Computed values

- indium monofluoride (space group #129): r2SCAN+rVV10 permittivity at 633 nm (ε1) 16, permittivity at 633 nm (ε2) 5.9
- La$_{2}$Au$_{2}$Zn (space group #127): r²SCAN permittivity at 633 nm (ε1) -6.8, permittivity at 633 nm (ε2) 10
- MgAgAl (space group Pnma): r²SCAN permittivity at 633 nm (ε1) -3.6, permittivity at 633 nm (ε2) 23
- NbVRh$_{6}$ (space group #123): r²SCAN permittivity at 633 nm (ε1) -3.0, permittivity at 633 nm (ε2) 54
- Y$_{2}$Rh$_{5}$Zn$_{5}$ (space group #47): r²SCAN permittivity at 633 nm (ε1) -9.3, permittivity at 633 nm (ε2) 19
- Er2Ni2Pb (space group Cmmm): r²SCAN permittivity at 633 nm (ε1) -2.2, permittivity at 633 nm (ε2) 16
- YCoSn$_{2}$ (space group #71): r²SCAN permittivity at 633 nm (ε1) 7.1, permittivity at 633 nm (ε2) 18
- Y$_{3}$Mg$_{3}$Pd$_{2}$Au (space group #189): r²SCAN permittivity at 633 nm (ε1) -8.4, permittivity at 633 nm (ε2) 16
- NbNiAu (space group #12): r²SCAN permittivity at 633 nm (ε1) 4.0, permittivity at 633 nm (ε2) 26
- Pd2CuIn (space group Pmmn): r²SCAN permittivity at 633 nm (ε1) -6.7, permittivity at 633 nm (ε2) 12
- Ca$_{2}$Pt$_{2}$Bi (space group #15): r²SCAN permittivity at 633 nm (ε1) 4.9, permittivity at 633 nm (ε2) 16
- Zr$_{4}$NiSi$_{4}$ (space group #12): r²SCAN permittivity at 633 nm (ε1) 4.7, permittivity at 633 nm (ε2) 19